Computed values

| Crystal | Symmetry | Case | expt. | Method | Remark | Result |
|---|---|---|---|---|---|---|
| monoclinic Ag2CO3 | - | Ge_C, site fraction 1/6 | undoped Ag2CO3 (monoclinic, P21/m): band gap = 2.5 eV | HSE06 | - | computed largest energy gap near the Fermi level 1.615 eV; computed ε(lowest unoccupied) − ε(highest occupied) 1.615 eV |
| NbInS2 | P-6m2 | - | - | HSE12s | - | computed Eg 0.00 eV |
| MnFe3Co3Pt | P4mm | Ag_Mn, site fraction 1/4 | - | r2SCAN | not the ground state; doubtful: it includes the strain energy of another functional's geometry | substitution energy E_sub 1.44 eV |
| TiCo15Al16 | Fm-3m | - | - | r2SCAN | doubtful | density of states within about 0.4 eV of the Fermi energy 0.392 states/eV per atom; spin polarization ratio near the Fermi energy 43.62 %; largest single-site spin moment (m_max) 0.820 μB |